Formula & System & Functional & Remark & Result \\
\hline
amorphous ZrO2 on amorphous Al2O3 & O vacancy (charge +2; 1.9 Å into the amorphous ZrO2 from the interface; nearest its centre are O at 0.8 Å, Zr at 2.1 Å and Zr at 2.2 Å) in a stack & PBEsol on HSE06 geometries & atoms' shifts narrowly missed their lab check; one small model of the interface; includes a wider rearrangement of the stack; atoms move off their sites; the defect has rebonded away from its first site & change in initial-state O 1s binding energy caused by the defect at one atom 0.8 Å from its centre 0.56 eV; change in initial-state Zr 3d binding energy caused by the defect at one atom 2.1 Å from its centre 0.58 eV; change in initial-state Zr 3d binding energy caused by the defect at one atom 2.2 Å from its centre 0.49 eV; change in initial-state Zr 3d binding energy caused by the defect at one atom 2.4 Å from its centre 0.38 eV; initial-state O 1s core-electron binding energy shift (ΔCEBE) induced by the defect on one atom lying 2.6 Å from its centre, the lower in value of 2 classes at that radius 0.34 eV; initial-state O 1s BE shift due to the defect for the atom with the higher of 2 distinct values 2.6 Å from its center 0.47 eV \\
SiO₂/4H-SiC(11̄00) interface & O vacancy (charge +2; 4.6 Å into the amorphous SiO2 from the interface; nearest its centre are O at 2.5 Å, O at 2.8 Å and Si at 3.2 Å) in a stack & PBEsol on HSE06 geometries & atoms' shifts narrowly missed their lab check; one small model of the interface; atoms move off their sites & change in initial-state O 1s binding energy caused by the defect at one atom 3.8 Å from its centre 0.97 eV; defect-induced initial-state O 1s binding-energy shift for one atom 3.9 Å from the defect center (3rd highest value among 3 site types at that distance) 0.53 eV; initial-state ΔBE(O 1s) due to the defect (single atom, 2nd highest ΔBE of 3 site types 3.9 Å from defect center) 0.74 eV; defect-induced ΔE_B(O 1s) (initial state, one atom 3.9 Å from the defect center, highest of 3 distinct values there) 0.90 eV; change in initial-state Si 2p binding energy caused by the defect at one atom 3.9 Å from its centre 1.17 eV \\
amorphous InGaZn₄O₇ capped with amorphous HfO₂ & O vacancy with added 2 H (charge +4; 2.0 Å into the amorphous InGaZn4O7 from the interface; nearest its centre are H at 0.8 Å, O at 1.3 Å and O at 1.5 Å) in a stack & PBEsol on HSE06 geometries & atoms' shifts narrowly missed their lab check; one small model of the interface; includes a wider rearrangement of the stack; the passivant doesn't stay bonded at the defect & change in initial-state O 1s binding energy caused by the defect at one atom 5.8 Å from its centre 0.31 eV \\
amorphous In₃GaZn₂O₈ capped with amorphous Al₂O₃ & O vacancy (charge +2; 1.1 Å into the amorphous In3GaZn2O8 from the interface; nearest its centre are O at 2.1 Å, Zn at 2.2 Å and In at 2.2 Å) in a stack & PBEsol on HSE06 geometries & atoms' shifts narrowly missed their lab check; one small model of the interface; includes a wider rearrangement of the stack & change in initial-state O 1s binding energy caused by the defect at one atom 2.1 Å from its centre 1.05 eV; change in initial-state Zn 2p binding energy caused by the defect at one atom 2.2 Å from its centre 0.59 eV; change in initial-state In 3d binding energy caused by the defect at one atom 2.2 Å from its centre 0.77 eV; change in initial-state O 1s binding energy caused by the defect at one atom 2.6 Å from its centre 0.76 eV; change in initial-state O 1s binding energy caused by the defect at one atom 2.7 Å from its centre 0.75 eV; change in initial-state Ga 2p binding energy caused by the defect at one atom 2.9 Å from its centre 0.56 eV \\
amorphous HfO2 on amorphous SiO2 & interstitial O (charge +2; 1.8 Å into the amorphous HfO2 from the interface; nearest its centre are O at 0.0 Å, Hf at 2.1 Å and Hf at 2.2 Å) in a stack & PBEsol on HSE06 geometries & atoms' shifts narrowly missed their lab check; one small model of the interface; includes a wider rearrangement of the stack; atoms move off their sites & initial-state ΔBE(O 1s) due to the defect (avg. of 2 atoms, lower ΔBE of 2 site types 2.8 Å from defect center) 0.91 eV; initial-state O 1s BE shift due to the defect for the atom with the higher of 2 distinct values 2.8 Å from its center 3.29 eV; change in initial-state O 1s binding energy caused by the defect at one atom 2.9 Å from its centre 0.45 eV; change in initial-state O 1s binding energy caused by the defect at one atom 3.0 Å from its centre 0.58 eV; initial-state O 1s core-electron binding energy shift (ΔCEBE) induced by the defect on one atom lying 3.1 Å from its centre, the lower in value of 2 classes at that radius 0.81 eV; initial-state O 1s BE shift due to the defect for the atom with the higher of 2 distinct values 3.1 Å from its center 2.97 eV \\
SiO₂/strained-Si₀.₇₅Ge₀.₂₅(110) (in-plane lattice constant of Si) & Si dangling bond (backed by three O) with B in place of the Si (charge 0; 4.1 Å into the amorphous SiO2 from the interface; nearest its centre are B at 0.0 Å, O at 1.4 Å and O at 1.4 Å) in a stack & PBEsol on HSE06 geometries & atoms' shifts narrowly missed their lab check; one small model of the interface & change in initial-state O 1s binding energy caused by the defect at one atom 4.0 Å from its centre -0.01 eV \\
Al₂O₃/4H-SiC(0001) interface & O vacancy (charge 0; 5.3 Å into the amorphous Al2O3 from the interface at the C face (000-1) of 4H-SiC; nearest its centre are Al at 1.3 Å, Al at 1.9 Å and O at 2.3 Å) in a stack & PBEsol on HSE06 geometries & atoms' shifts narrowly missed their lab check; one small model of the interface & defect-induced ΔE_B(O 1s) (initial state, one atom 3.1 Å from the defect center, highest of 3 distinct values there) -0.08 eV; change in initial-state O 1s binding energy caused by the defect at one atom 3.4 Å from its centre -0.55 eV; change in initial-state O 1s binding energy caused by the defect at one atom 3.5 Å from its centre -0.08 eV; change in initial-state O 1s binding energy caused by the defect at one atom 3.6 Å from its centre -0.10 eV; change in initial-state Al 2p binding energy caused by the defect at one atom 3.6 Å from its centre -0.19 eV \\
amorphous HfO2 on amorphous In3GaZn2O8 & O vacancy (charge +2; 4.0 Å into the amorphous In3GaZn2O8 from the interface; nearest its centre are O at 0.2 Å, In at 2.1 Å and In at 2.1 Å) in a stack & PBEsol on HSE06 geometries & atoms' shifts narrowly missed their lab check; one small model of the interface; atoms move off their sites; the defect has rebonded away from its first site & change in initial-state O 1s binding energy caused by the defect at one atom 0.2 Å from its centre 1.34 eV; initial-state In 3d core-electron binding energy shift (ΔCEBE) induced by the defect on one atom lying 2.1 Å from its centre, the lower in value of 2 classes at that radius 0.37 eV; initial-state In 3d BE shift due to the defect for the atom with the higher of 2 distinct values 2.1 Å from its center 0.47 eV; change in initial-state Zn 2p binding energy caused by the defect at one atom 2.1 Å from its centre 0.82 eV; change in initial-state In 3d binding energy caused by the defect at one atom 2.2 Å from its centre 0.43 eV; change in initial-state O 1s binding energy caused by the defect at one atom 2.7 Å from its centre 0.47 eV \\
(001)Si/Al₂O₃ structure & Si dangling bond (backed by three Si) with P in place of the Si (charge 0; 0.7 Å into the Si from the interface; nearest its centre are P at 0.0 Å, Si at 2.3 Å and Si at 2.3 Å) in a stack & PBEsol on HSE06 geometries & atoms' shifts narrowly missed their lab check; one small model of the interface & change in initial-state O 1s binding energy caused by the defect at one atom 3.4 Å from its centre -0.06 eV; defect-induced Si 2p core-level binding energy shift (initial-state approximation, mean of 2 atoms at 3.5 Å from the defect centre) 0.01 eV; change in initial-state Si 2p binding energy caused by the defect at one atom 3.8 Å from its centre 0.05 eV; defect-induced Si 2p core-level binding energy shift (initial-state approximation, mean of 2 atoms at 3.9 Å from the defect centre) 0.02 eV; initial-state Si 2p core-electron binding energy shift (ΔCEBE) induced by the defect on one atom lying 4.0 Å from its centre, the lower in value of 2 classes at that radius 0.00 eV; change in Si 2p binding energy on introducing the defect (initial-state model, 2-atom average for the higher-valued of 2 kinds of site 4.0 Å from the defect centre) 0.08 eV \\